First-principles data

Q: What does ωB97X-D3(BJ) give for gaseous TaBr3I2?
A: The dipole moment is 0.43 D.

Task: estimate the PBEsol ΔSCF on r2SCAN geometries result for a v_Sb center in gallium antimonide (GaSb) (charge +1, atom: Ga with 3 Sb at 2.60 to 2.61 Å, 3.2 Å from the defect) (remark: such values missed their lab check, which had only other elements; one k-point can split like atoms by about 0.3 eV; less sure, as charge may have moved towards the hole).
Answer: core-level Ga 2p binding-energy shift (relative to the perfect crystal) 0.52 eV

Task: estimate the hybrid DFT (HSE06) result for a N_B center in boron nitride (BN) (space group F-43m, cubic) (net spin moment: 1 μB for charge -1, 0 μB for charge -2, metastable defect configuration for charge -1).
Answer: transition level above valence band (-1/-2) 4.70 eV and transition level below conduction band (-1/-2) 1.09 eV

Q: What does PBEsol on HSE06 geometries give for a pair made of a substitutional vanadium impurity at the Si site and a missing C atom in 4H-silicon carbide (4H polytype, charge +1, spin 1, on the hexagonal site of C and the hexagonal site of Si, about C3v symmetry, nucleus: V with 3 C at 2.01 to 2.02 Å, part of the defect and with the most spin) (remark: transition-metal guests' couplings missed their lab check; the orbital term is left out, and may be large)?
A: The isotropic ⁵¹V hyperfine coupling a is -37.9 MHz and the axial ⁵¹V hyperfine coupling b (A∥ = a + 2b) is 2.50 MHz.

Q: What does r2SCAN on HSE06 geometries give for interstitial Ir in wurtzite GaN (space group P63mc) (charge +2, spin 1/2, about Cs symmetry, nucleus: N with 4 Ga at 1.89 to 1.95 Å, 4.05 Å from the atom with the most spin) (remark: this charge is never the stable one; in a test radical the isotropic part was over 25% off the all-electron value)?
A: The isotropic ¹⁴N hyperfine coupling a is 9.03 MHz and the axial ¹⁴N hyperfine coupling b (A∥ = a + 2b) is 2.54 MHz.

Task: estimate the RPBE//r2SCAN+rVV10 result for the etch step (*O)SiF3 + *Si-F → *O-*Si + SiF4(g) (SiF4 leaving, with a neighbour's F; once the site has reacted with 1 HF) on F/SiO2(0001) (α-quartz, F coverage 9.7 nm⁻²) (simulation box with 1.44 nm² in-plane area) (remark: r2SCAN+rVV10 missed its lab check on desorption; a better way to the gas may need less).
Answer: desorption energy of the gaseous product -0.13 eV

Task: estimate the DFT (r2SCAN) result for Pca2₁ Hf0.5Zr0.5O2 with 12.5% Ga on cation sites, compensated by vacancies on 3.12% of O sites ((001) film, εxx = εyy = -2%, single SQS cell (Hf14Zr14Ga4O62)) (remark: not checked against measurements).
Answer: calculated band gap (counting any defect levels) 4.30 eV

Task: estimate the DFT (r2SCAN) result for Cd on Pd's site in Pd2Si (space group P-62m) (the lowest of the inequivalent sites) (remark: not checked against measurements).
Answer: solution energy (against bulk Cd and bulk Pd) 1.06 eV

Q: What does DFT (r2SCAN) give for Ga_Al–Ga_Al in aluminum nitride (AlN) (q = 0)?
A: The Bader charge of N (one atom 1.2 Å from the defect's centre) is -2.02 e, the Bader charge of N (one atom 2.1 Å from the defect's centre) is -2.21 e, the Bader charge of N (mean over 2 atoms 2.5 Å from the defect's centre) is -2.21 e, the Bader charge of Al (one atom 2.7 Å from the defect's centre) is 2.41 e, the Bader charge of N (mean over 2 atoms 3.1 Å from the defect's centre) is -2.21 e and the Bader charge of N (one atom 3.3 Å from the defect's centre) is -2.22 e.

Task: estimate the RPBE//r2SCAN+rVV10 result for the etch step (*N)3Si(NH2) + HF(g) → (*N)3SiF + NH3(g) (HF replacing NH2, with a neighbouring group of the surface as the proton's relay) on amorphous Si3N4 functionalized with NH2 (4.3/nm²) and NH (4.3/nm²) (initial coordination shell of the reacting Si: 4 N at 1.73, 1.73, 1.79 and 1.79 Å, scissile bond 1.73 Å, supercell area 1.16 nm²) (remark: not checked against measurements; one patch of a glass that a learned potential made; one site of one small amorphous model; the surface is metastable, as it has a lower form).
Answer: adsorption energy before reaction (negative if bound) -0.64 eV

Task: estimate the PBEsol on HSE06 geometries result for Al_Hf–Y_Hf in ordered Hf0.5Zr0.5O2 (space group Pc, monoclinic) (polar orthorhombic phase, Hf and Zr in alternate (001) planes, charge -1, spin 1/2, about C1 symmetry, nucleus: O with 1 Zr at 2.06 Å, 1 Hf at 2.10 Å and 1 Y at 2.14 Å, 2.92 Å from the atom with the most spin) (remark: this charge is never the stable one).
Answer: isotropic ¹⁷O hyperfine coupling a -3.07 MHz, axial ¹⁷O hyperfine coupling b (A∥ = a + 2b) -5.25 MHz, quadrupole coupling eQVzz/h of ¹⁷O 1.45 MHz and net spin on the atom (in its Voronoi cell) 0.033 electrons

Q: What does DD-PBE0 on HSE06 geometries give for Y on La's site next to interstitial O in hexagonal La2O3 (space group P-3m1) (charge -1, spin 1/2, about Cs symmetry, nucleus: Y with 7 O at 2.17 to 3.03 Å, part of the defect, 2.17 Å from the atom with the most spin) (remark: this charge is never the stable one; the isotropic part lacks core polarization)?
A: The isotropic ⁸⁹Y hyperfine coupling a is 1.74 MHz and the axial ⁸⁹Y hyperfine coupling b (A∥ = a + 2b) is -0.88 MHz.

Task: estimate the DD-RSH-CAM result for a Ni_i center in rhombohedral yttrium oxyfluoride (remark: a lower state may be missing; less sure for a partly filled d or f shell; a charge may not be stable; the host's gap may be too wide; this method missed its lab check).
Answer: transition level above valence band (-1/-2) 8.24 eV and transition level below conduction band (-1/-2) 0.29 eV

Task: estimate the BEEF-vdW on rescaled rev-vdW-DF2 geometries result for a single Zr-for-W substitution 3.1 Å under the terminating Si plane of tetragonal WSi2(112) (remark: the same calculation in rev-vdW-DF2 missed its lab check on pure metals).
Answer: substitution energy (Zr taken from solid Zr, W returned to solid W) 0.06 eV and segregation energy (from the like site 5.1 Å deep, negative if this site is favored) -0.35 eV

Task: estimate the r2SCAN+rVV10 result for the etch step *Al + *OH + HI(g) → *Al-I + H2O(g) (HI turning OH into H2O) on hydroxylated α-Al2O3(0001) with surface densities of 5.1 nm⁻² terminal OH and 5.1 nm⁻² bridging OH (simulation box with 1.37 nm² in-plane area).
Answer: zero-point correction to the reaction energy (from the separated reactants to the separated products) 0.08 eV

Task: estimate the RPBE//r2SCAN+rVV10 result for the reaction H2O(g) → O(surface) + H2(g) on O-adsorbed NiSi(010) (28.3 atoms/nm² on the bare surface, Pnma setting with b shortest) (periodic surface cell, 1.13 nm² in area) (remark: not checked against measurements; a rebuilt layer, which a real surface needn't reach; r2SCAN+rVV10's magnetism here may be an artefact; the starting surface has a lower form).
Answer: mean reaction energy (from zero up to this coverage) -1.01 eV